Simulation summary

Q: What does r2SCAN meta-GGA give for a Ga atom (bonded to 4 O; 3.13 Å from the defect) at an O vacancy holding one H (charge -1; as H on metal; the missing O was bonded to 2 In, 1 Ga and 1 Zn; nearest metals Zn at 1.6 Å, Ga at 2.2 Å, In at 2.4 Å, Ga at 3.1 Å and In at 3.3 Å) in amorphous InGaZnO4 (remark: not checked against measurements; a learned potential made the glass; metals trap two of the electrons, and in HSE06 such forms are almost never as stable as charge +1; without the cell's charged background, about 0.2 eV higher per unit of positive charge; with the core hole its sign may differ)?
A: The initial-state contribution to the Ga 1s binding energy shift from the average over Ga atoms in the defect-free film is 0.12 eV and the initial-state ΔBE(Ga 1s) vs. the same atom without the defect is 0.19 eV.

Task: estimate the r2SCAN meta-GGA result for a Ga atom (bonded to 4 O; 3.34 Å from the defect) at an O vacancy (charge +2; the missing O was bonded to 2 Ga and 2 Zn; nearest metals Ga at 2.2 Å, Ga at 2.4 Å, Zn at 2.5 Å, Zn at 2.7 Å and Ga at 3.0 Å) in Ga-Zn-O in the amorphous phase (Ga:Zn at. ratio 5:1) (remark: not checked against measurements; a learned potential made the glass; includes a lasting rearrangement of the glass; without the cell's charged background, about 0.2 eV higher per unit of positive charge; with the core hole its sign may differ).
Answer: initial-state contribution to the Ga 1s binding energy shift from the average over Ga atoms in the defect-free film 0.64 eV and initial-state ΔBE(Ga 1s) vs. the same atom without the defect 0.33 eV

Task: estimate the r2SCAN meta-GGA result for a Ga atom (bonded to 4 O and 1 H; to 5 O without the defect; 1.91 Å from the defect) at an O vacancy holding one H (charge -1; as H on metal; the missing O was bonded to 2 In, 1 Ga and 1 Zn; nearest metals Zn at 1.9 Å, Ga at 2.0 Å, In at 2.1 Å, In at 2.4 Å and Ga at 3.4 Å) in amorphous mixed oxide of indium, gallium and zinc in the atomic proportions 3:1:2 (remark: not checked against measurements; a learned potential made the glass; it may ionize in a larger cell; metals trap two of the electrons, and in HSE06 such forms are almost never as stable as charge +1; without the cell's charged background, about 0.2 eV higher per unit of positive charge; with the core hole its sign may differ).
Answer: initial-state contribution to the Ga 1s binding energy shift from the average over Ga atoms in the defect-free film 0.66 eV and initial-state ΔBE(Ga 1s) vs. the same atom without the defect 0.49 eV

Q: What does r2SCAN meta-GGA give for a Ga atom (bonded to 4 O; 3.75 Å from the defect) at an O vacancy holding one H (charge +1; as H on metal; the missing O was bonded to 2 In and 1 Ga; nearest metals Ga at 1.7 Å, In at 2.2 Å, In at 2.3 Å, Zn at 2.7 Å and Zn at 3.5 Å) in amorphous mixed oxide of indium, gallium and zinc in the atomic proportions 4:2:3 (remark: not checked against measurements; a learned potential made the glass; without the cell's charged background, about 0.2 eV higher per unit of positive charge; with the core hole its sign may differ)?
A: The initial-state contribution to the Ga 1s binding energy shift from the average over Ga atoms in the defect-free film is 0.22 eV and the initial-state ΔBE(Ga 1s) vs. the same atom without the defect is 0.00 eV.

Task: estimate the r2SCAN meta-GGA result for a Ga atom (bonded to 6 O; 2.38 Å from the defect) at interstitial H (charge -1; as a hydroxyl; nearest metals Ga at 2.3 Å, Ga at 2.4 Å, In at 2.6 Å, Ga at 2.8 Å and Ga at 3.0 Å) in In-Ga-O in the amorphous phase (In:Ga at. ratio 1:5) (remark: not checked against measurements; a learned potential made the glass; metals trap two of the electrons, and in HSE06 such forms are almost never as stable as charge +1; without the cell's charged background, about 0.2 eV higher per unit of positive charge; with the core hole its sign may differ).
Answer: initial-state contribution to the Ga 1s binding energy shift from the average over Ga atoms in the defect-free film -0.47 eV and initial-state ΔBE(Ga 1s) vs. the same atom without the defect -0.08 eV

Task: estimate the r2SCAN meta-GGA result for a Ga atom (bonded to 4 O; 2.59 Å from the defect) at interstitial H (charge +1; as a hydroxyl; nearest metals In at 2.6 Å, Ga at 2.6 Å, In at 2.6 Å, Ga at 2.6 Å and In at 2.9 Å) in amorphous mixed oxide of indium, gallium and zinc in the atomic proportions 2:1:1 (remark: not checked against measurements; a learned potential made the glass; includes a lasting rearrangement of the glass; without the cell's charged background, about 0.2 eV higher per unit of positive charge; with the core hole its sign may differ).
Answer: initial-state contribution to the Ga 1s binding energy shift from the average over Ga atoms in the defect-free film 0.06 eV and initial-state ΔBE(Ga 1s) vs. the same atom without the defect -0.01 eV

Q: What does r2SCAN meta-GGA give for a Ga atom (bonded to 4 O and 1 H; to 4 O without the defect; 1.79 Å from the defect) at interstitial H (charge -1; as H on metal; nearest metals Zn at 1.6 Å, Ga at 1.8 Å, Ga at 2.7 Å, Ga at 3.4 Å and Ga at 3.4 Å) in amorphous mixed oxide of indium, gallium and zinc in the atomic proportions 1:4:1 (remark: not checked against measurements; a learned potential made the glass; usually not the lowest form at this charge; without the cell's charged background, about 0.2 eV higher per unit of positive charge; with the core hole its sign may differ)?
A: The initial-state contribution to the Ga 1s binding energy shift from the average over Ga atoms in the defect-free film is 0.23 eV and the initial-state ΔBE(Ga 1s) vs. the same atom without the defect is -0.09 eV.

Task: estimate the r2SCAN meta-GGA result for a Ga atom (bonded to 5 O; to 4 O without the defect; 3.92 Å from the defect) at an O vacancy holding one H (charge -1; as H on metal; the missing O was bonded to 1 In, 1 Ga and 1 Zn; nearest metals Zn at 1.5 Å, Ga at 1.6 Å, In at 2.4 Å, Ga at 3.1 Å and Zn at 3.3 Å) in amorphous mixed oxide of indium, gallium and zinc in the atomic proportions 1:3:2 (remark: not checked against measurements; a learned potential made the glass; the structure isn't a minimum in HSE06; metals trap two of the electrons, and in HSE06 such forms are almost never as stable as charge +1; without the cell's charged background, about 0.2 eV higher per unit of positive charge; with the core hole its sign may differ).
Answer: initial-state contribution to the Ga 1s binding energy shift from the average over Ga atoms in the defect-free film -0.31 eV and initial-state ΔBE(Ga 1s) vs. the same atom without the defect -0.25 eV